Calculated properties

DFT-r2SCAN predicts that a (100) slab of K2Au3 (Immm) (4.8 Å thick) has a work function Φ of 3.41 eV.
DFT-PBEsol gives a (110) slab of TiN (6.0 Å thick) a work function Φ of 3.36 eV. When TiN (Fm-3m) is measured, the work function is 4.7 eV.